DFT results

Q: What does r2SCAN+rVV10 give for SbAs7O20 (P1)?
A: The density is 4.58 g/cm3, the decomposition energy (negative if stable) is 2 meV atom⁻¹ and the cohesive energy of the solid is 4.20 eV atom⁻¹.

Task: estimate the HSE result for Ba3Ca4H12BrCl (P-6).
Answer: calculated Eg (direct) 4.40 eV and calculated E_gap with SO coupling 3.80 eV